r2SCAN predicts that Sc₃Co₇B₂ (P6₃/mmc) has a bulk modulus K of 164 GPa.
r2SCAN gives V₂AlB₆ (P6/mmm) a bulk modulus K of 249 GPa.
PBEsol gives Ti5Si2Sb (I4/mcm) a bulk modulus K of 138 GPa.
r2SCAN predicts that TaFe2B2 (I4/mmm) has a bulk modulus K of 243 GPa.
r2SCAN gives CsAu3Ga2 (Pnma) a bulk modulus K of 64 GPa.
r²SCAN+rVV10 gives La₃Bi₂Te (Immm) a bulk modulus K of 56 GPa.
r²SCAN+rVV10 predicts that TiAs2O7 (C2/c) has a bulk modulus K of 92 GPa.
r2SCAN predicts that Dy₅Au₂Sb (I4/mcm) has a bulk modulus K of 71 GPa.
r2SCAN gives Mn₅Ga₂Si (Cmcm) a bulk modulus K of 96 GPa.
r2SCAN gives PaFeAl (P6̄2m) a bulk modulus K of 111 GPa.
r2SCAN gives stannite CuZn₂InS₄ a bulk modulus K of 76 GPa.
r²SCAN+rVV10 predicts that NbRhP (Pnma) has a bulk modulus K of 253 GPa.
r²SCAN+rVV10 gives TmAgSn (P6₃mc) a bulk modulus K of 85 GPa.
r²SCAN+rVV10 predicts that Sc₂SiSe (Cmcm) has a bulk modulus K of 96 GPa.
r²SCAN+rVV10 gives AgSn₃Te₄ (R3̄m) a bulk modulus K of 52 GPa.
r²SCAN+rVV10 gives Hf₄C₃N (R3̄m) a bulk modulus K of 257 GPa.
r2SCAN predicts that NdNiSb (F4̄3m) has a bulk modulus K of 91 GPa.
r2SCAN gives KNaTiO₃ (C2/c) a bulk modulus K of 67 GPa.
r2SCAN predicts that Cu₇Au₅ (P4/mmm) has a bulk modulus K of 158 GPa.
r2SCAN predicts that Ru63Zn (Fmm2) has a bulk modulus K of 334 GPa.
r2SCAN gives Ti3NbO8 (P2/m) a bulk modulus K of 222 GPa.
r2SCAN gives perovskite LaPdO₃ a bulk modulus K of 174 GPa.
r2SCAN gives Ga₂Te₃ (gallium(III) telluride) (Imm2) a bulk modulus K of 26 GPa.
r2SCAN predicts that Y₃CuGe₃ (Imm2) has a bulk modulus K of 87 GPa.
r²SCAN+rVV10 predicts that La4Mg3In (R-3m) has a bulk modulus K of 38 GPa.
r2SCAN gives Li₃MgAg₆ (P2₁/m) a bulk modulus K of 60 GPa.
r2SCAN gives Co₄Rh (I4/m) a bulk modulus K of 213 GPa.
r²SCAN+rVV10 predicts that monazite-type lead selenate has a bulk modulus K of 63 GPa.
r2SCAN gives ZrNbO₄F (Cc) a bulk modulus K of 97 GPa.
r²SCAN+rVV10 predicts that NaBiSe₂ (R3̄m) has a bulk modulus K of 41 GPa.
r2SCAN predicts that Sc₅Zr₄N₁₀ (C2/m) has a bulk modulus K of 216 GPa.
r2SCAN predicts that Sr₂TaO₄ (I4/mmm) has a bulk modulus K of 145 GPa.